Calculated properties

| compound | space group | system | theory | remark | result |
|---|---|---|---|---|---|
| ordered BaMgSi0.5Ge0.5 | Pmc2_1, #26 | - | MACE-MPA-0 (machine-learned potential) | - | compression modulus 35 GPa |
| HfAt4 | P-1, #2 | neutral vacancy on the astatine sublattice (V_At) (2-fold site), 30 atoms per supercell | HISS | doubtful | calculated largest spacing between adjacent energy levels near the Fermi level 1.307 eV |
| pyrite-type SiN2 | - | platinum incorporated on the silicon sublattice (Pt_Si), site fraction 1/8 | BLYP | doubtful: it includes the strain energy of another functional's geometry | energy of substitution 3.72 eV |
| Rb2WF4Cl2 | C2/m | - | PBEsol | without LO-TO splitting | highest phonon wavenumber at q = 0 (without LO–TO splitting) 595 cm^-1 |
| ordered Hf0.5Zr0.5Cl4 | P2, #3 | - | HSEsol | doubtful: it includes the strain energy of another functional's geometry | ZrCl4–HfCl4 mixing energy (P2/c endmembers as reference) -0.135 meV atom⁻¹ |
| Ni2RhRu(100) surface | I-4m2, #119 | film thickness 5.4 Å | HSE06 | - | calculated bandgap 0.00 eV |
| SrFeO2Cl | C2/m | - | r2SCAN+rVV10 | not the ground state; doubtful: it includes the strain energy of another functional's geometry | ΔE_f -2.36 eV atom⁻¹ |
| Au3BaSi | I4mm, #107 | zinc incorporated on the gold sublattice (Zn_Au) (9-fold site), site fraction 1/15 | PBEsol | - | energy of substitution 0.32 eV |
| Ca4Po3Te | Pm-3m, #221 | - | PBEsol | - | birefringence (n_e − n_o) 0.000 |
| RaI4 | P-1 | - | PBEsol | - | average volume per atom 42.5 Å^3/atom |
| AlNiPt2Co2(110) surface | P4mm, #99 | film thickness 3.8 Å | r2SCAN | doubtful | net magnetization 0.83 μB/atom |
| Cu2CeLa3O8 | Amm2, #38 | - | MACE-MPA-0 (machine-learned potential) | - | compression modulus 137 GPa |